Simulation summary

Bi₂O₂Te (103)/Ge (110) junction, fit 2 | r²SCAN+rVV10 with HSE06 band edges | valence offset (film less substrate) -0.595 eV | conduction offset (film less substrate) -1.06 eV
NiTiO₃ (0001)/MgTiO₃ (0001) junction | r²SCAN+rVV10 with HSE06 band edges | valence offset (film less substrate) 1.12 eV | conduction offset (film less substrate) 0.0223 eV
TiN(001) on Ta2O5(111) (B-type pentoxide structure) | r²SCAN+rVV10 with HSE06 band edges | electron barrier 0.773 eV
δ-NbN (100)/Sr₄As₂O (001) interface | r²SCAN+rVV10 | shortest distance across 2.60 Å | interface dipole 0.820 eV
Au(001) on BaF2(110) (fluorite structure) | r²SCAN+rVV10 (remark: this method failed a lab check: a work of adhesion's change between two substrates) | work of separation 0.380 J/m² | work of adhesion (at most twice the metal's surface energy) 0.385 J/m² | contact angle 136 degrees
P-3m1 HfS2(0001) on P63/mmc WSe2(0001), fit 2 | r²SCAN+rVV10 with HSE06 band edges | valence offset (film less substrate) -1.68 eV | conduction offset (film less substrate) -1.25 eV
IrP₃ (100)/BaZrO₃ (100) interface | r²SCAN+rVV10 | work of separation 1.21 J/m² | shortest distance across 1.66 Å | interface dipole 3.94 eV
VTc (100)/Ga₂Se₃ (010) interface | r²SCAN+rVV10 | shortest distance across 2.40 Å | interface dipole -0.463 eV
AlPd on amorphous ZrO2 | r²SCAN with HSE06 band edges (remark: a learned potential made the glass; doubtful) | hole barrier 3.99 eV
Sr₂Nb₅O₉ (001)/Ti (0001) interface | r²SCAN+rVV10 | work of separation 2.97 J/m² | shortest distance across 2.01 Å | contact potential -1.50 eV
I-43d Y2C3(100) on P63/mmc Mg(0001) | r²SCAN+rVV10 | work of separation 1.23 J/m² | shortest distance across 2.12 Å | contact potential -0.866 eV
BaF₂ (110)/Cu₂O (110) junction, fit 2 | r²SCAN+rVV10 with HSE06 band edges | valence offset (film less substrate) -4.26 eV | conduction offset (film less substrate) 2.63 eV
GaP (111)B contacted by Sc₅Ge₃ (0001) | r²SCAN+rVV10 with HSE06 band edges (remark: this method failed a lab check: a barrier's change between two metals on one substrate) | electron barrier 0.949 eV | hole barrier 1.26 eV
Fm-3m LaS(100) on I-42m Cu2WS4(001) | r²SCAN+rVV10 (remark: this method failed a lab check: work of separation) | work of separation 0.823 J/m²
AlP (110) contacted by WSi₂ (001) | r²SCAN+rVV10 with HSE06 band edges (remark: this method failed a lab check: a barrier's change between two metals on one substrate) | electron barrier 0.792 eV | hole barrier 1.47 eV
K₂SiF₆ (110)/SiC (110) (F4̄3m) junction | r²SCAN+rVV10 with HSE06 band edges | valence offset (film less substrate) -5.56 eV | conduction offset (film less substrate) 2.41 eV
ZrSi₂ (010)/Bi₂Te₃ (0001) interface | r²SCAN+rVV10 | shortest distance across 2.86 Å | interface dipole -0.196 eV
ThCuAs2 (space group P4/nmm), (113) surface | DFT-r2SCAN | work function 3.98 eV
CaF₂ (110)/RuAl (110) interface | r²SCAN+rVV10 | spacing 2.10 Å
AlF₃ (101̄4)/rhombohedral BaTiO₃ (112̄0) junction | r²SCAN+rVV10 with HSE06 band edges | valence offset (film less substrate) -2.97 eV | conduction offset (film less substrate) 4.11 eV
1L-GeSe on a Mo (110) electrode | r²SCAN+rVV10 with HSE06 band edges (remark: the sheet didn't stay whole; this method failed a lab check: a barrier's change between two contacts, against spectra) | electron barrier 1.14 eV | hole barrier 0.730 eV
interface of β-AlIn₀.₂₅Ga₀.₇₅O₃ with β-(Al₀.₇₅In₀.₂₅)₂O₃ on a (010) β-Ga₂O₃ substrate | a dielectric-dependent hybrid+SOC | electron barrier from the first layer into the second 0.186 eV | calculated first layer's gap 5.73 eV | calculated second layer's gap 6.08 eV
ZrSe₃/GaS heterobilayer | r²SCAN+rVV10 with HSE06 band edges (remark: this method failed a lab check: barrier for holes) | hole barrier from the lower sheet into the upper -1.04 eV
GaP (110)/AlNbO₄ (201̄) interface | r²SCAN+rVV10 | work of separation 0.368 J/m² | shortest distance across 2.07 Å | interface dipole 0.760 eV